* WNa₅O₄N (Cmc2₁, #36): DFT (r2SCAN) NN W–N separation 1.78 Å, NN W–O separation 1.93 Å, NN Na–O separation 2.24 Å
* AlY₃O (Pm3̄m, #221): DFT (r2SCAN) NN Y–O separation 2.36 Å, NN Y–Al separation 3.34 Å
* Ca8NiCu2 (C2/m): r2SCAN+rVV10 closest Cu–Cu contact distance 2.45 Å, NN Ca–Ni separation 2.69 Å, NN Ca–Cu separation 2.92 Å
* ScLa₃Se₆ (Pnnm, #58): r2SCAN+rVV10 NN Sc–Se separation 2.59 Å, NN La–Se separation 2.95 Å
* C₂₀H₁₄ (P2₁, #4): r2SCAN+rVV10 NN C–H separation 1.07 Å, closest C–C contact distance 1.21 Å
* CuTl₂NaF₈ (P1̄, #2): DFT (r2SCAN) NN Cu–F separation 1.87 Å, NN Na–F separation 2.21 Å, NN Tl–F separation 2.25 Å
* Ag2Cr3TaS8 (P1): DFT (r2SCAN) NN Ta–S separation 2.33 Å, NN Ag–S separation 2.35 Å, NN Cr–S separation 2.37 Å
* Ca2PtSn (P21/m): DFT (r2SCAN) NN Pt–Sn separation 2.66 Å, NN Ca–Pt separation 2.92 Å
* YHBrCl (P6̄m2, #187): r2SCAN+rVV10 NN Y–H separation 2.18 Å, NN Y–Cl separation 2.79 Å, NN Y–Br separation 2.91 Å
* PdRhFe (I4mm, #107): DFT (r2SCAN) NN Fe–Rh separation 2.53 Å, NN Fe–Pd separation 2.64 Å
* Pt₃RuSc₄ (I4/mmm, #139): DFT (r2SCAN) NN Sc–Pt separation 2.77 Å, NN Sc–Ru separation 2.81 Å
* Gd2Ti2O7 (Cmc21): DFT (r2SCAN) NN Ti–O separation 1.74 Å, NN Gd–O separation 2.29 Å
* AuTi₂ZrC (P4/mmm, #123): DFT (r2SCAN) NN Ti–C separation 2.10 Å, NN Zr–C separation 2.24 Å, NN Zr–Au separation 2.97 Å
* GeI₂O₆F₂ (P2₁, #4): r2SCAN+rVV10 NN Ge–F separation 1.79 Å, NN I–O separation 1.81 Å
* WTa (Cmmm, #65): DFT (r2SCAN) NN Ta–W separation 2.78 Å
* Sr5In (C2/m): DFT (r2SCAN) NN Sr–In separation 3.46 Å, closest Sr–Sr contact distance 3.97 Å
* Na2Mg2US6 (C2/m): DFT (r2SCAN) NN U–S separation 2.55 Å, NN Mg–S separation 2.60 Å, NN Na–S separation 2.87 Å
* Zn₂Pd₂LaCa (P3̄m1, #164): DFT (r2SCAN) NN Pd–Zn separation 2.55 Å, NN Ca–Zn separation 3.14 Å, NN La–Pd separation 3.19 Å
* CsSmW2O8 (P-3m1): DFT (r2SCAN) NN W–O separation 1.74 Å, NN Sm–O separation 2.31 Å, NN Cs–O separation 3.27 Å
* Au₃Sb₂ (P3̄m1, #164): DFT (r2SCAN) NN Au–Sb separation 2.80 Å
* K₃HBr₂ (P3̄m1, #164): r2SCAN+rVV10 NN K–H separation 2.97 Å, NN K–Br separation 3.23 Å
* FrAlCl4 (Pnma): r2SCAN+rVV10 NN Al–Cl separation 2.14 Å, NN Fr–Cl separation 3.58 Å
* KRhH2F8 (P-1): r2SCAN+rVV10 NN H–F separation 0.95 Å, NN Rh–F separation 1.82 Å, NN K–F separation 2.65 Å
* VSnMnSe₃ (Cmcm, #63): DFT (r2SCAN) NN V–Se separation 2.49 Å, NN Mn–Se separation 2.51 Å, NN Sn–Se separation 2.65 Å
* InAuHo (P6̄2m, #189): DFT (r2SCAN) NN Au–In separation 2.81 Å, NN Ho–Au separation 3.05 Å
* Ba2FeF6 (Cmce): r2SCAN+U NN Fe–F separation 1.96 Å, NN Ba–F separation 2.65 Å
* Sc5Al2Bi2 (Cmce): DFT (r2SCAN) closest Al–Al contact distance 2.71 Å, NN Sc–Al separation 2.90 Å, NN Sc–Bi separation 3.05 Å
* K2Ce(PO4)2 (P21/c): DFT (r2SCAN) NN P–O separation 1.54 Å, NN Ce–O separation 2.33 Å, NN K–O separation 2.65 Å
* U₂CrSrN₅ (Immm, #71): DFT (r2SCAN) NN Cr–N separation 1.91 Å, NN U–N separation 2.23 Å, NN Sr–N separation 2.88 Å
* In₂CeRbI₆ (R3, #146): r2SCAN+U NN Ce–I separation 3.15 Å, NN In–I separation 3.44 Å, NN Rb–I separation 3.62 Å
* Sn₄Y₁₀C₃ (I4/mmm, #139): DFT (r2SCAN) NN Y–C separation 2.43 Å, NN Y–Sn separation 3.17 Å
* ordered Mg₀.₇₅Zn₀.₂₅Cu₂ (R3m, #160): DFT (r2SCAN) closest Cu–Cu contact distance 2.43 Å, NN Mg–Cu separation 2.80 Å, NN Cu–Zn separation 2.83 Å